{"formula": "Y2Si2O7 in non-crystalline form", "case": "reaction Si-O + NH3 → Si-NH2 + H-O of one molecule with one Si-O bond, one 1.61 Å Si–O bond chosen for a low transition state, attacked Si bonded to 4 O, leaving O bonded to 1 Si and 2 Y at 120° and 130° to the bond, in the product", "xc": "r2SCAN+rVV10", "remark": "a learned potential made the glass; other bonds change too; the attacked bond doesn't fully break", "q_Bader(attacked Si) [e]": 3.22, "Bader charge q(O) of the leaving atom [e]": -1.46, "Bader charge of the nitrogen from the molecule [e]": -1.63, "net atomic charge of the transferred H from Bader analysis [e]": 0.63}
{"formula": "hydrogenated amorphous silicon carbide (SiC:H) with 42% H (modelled as Si40C44H60)", "case": "reaction Si-H + HBr → Si-Br + H2 of one molecule with one Si-H bond, at one 1.49 Å bond picked for a low product, with the attacked Si bonded to 1 H and 3 C, and the leaving H to 1 Si, in the product", "xc": "r2SCAN+rVV10", "remark": "the glass is a bond-switching model", "q_Bader(attacked Si) [e]": 2.72, "Bader charge of the bromine from the molecule [e]": -0.71}
{"formula": "Si4O5N2 in non-crystalline form", "case": "reaction Si-O + HBr → Si-Br + H-O of one molecule with one Si-O bond, at one 1.64 Å bond picked for a low transition state and for a low product, with the attacked Si bonded to 3 O and 1 N, and the leaving O to 2 Si at an angle of 94° to the bond, in the product", "xc": "r2SCAN+rVV10", "remark": "a learned potential made the glass", "q_Bader(attacked Si) [e]": 3.07, "Bader charge q(O) of the leaving atom [e]": -1.50, "Bader charge of the bromine from the molecule [e]": -0.67, "net atomic charge of the transferred H from Bader analysis [e]": 0.68}
{"formula": "amorphous SiOCN with 11% H (modelled as Si40O40N18C10H14)", "case": "reaction Si-O + H2S → Si-SH + H-O of one molecule with one Si-O bond, at one 1.63 Å bond picked for a low transition state, with the attacked Si bonded to 4 O, and the leaving O to 2 Si at an angle of 144° to the bond, at the transition state", "xc": "r2SCAN+rVV10", "remark": "the glass is a bond-switching model", "q_Bader(attacked Si) [e]": 3.17, "Bader charge q(O) of the leaving atom [e]": -1.52, "Bader charge of the sulfur from the molecule [e]": -0.50, "net atomic charge of the transferred H from Bader analysis [e]": 0.52}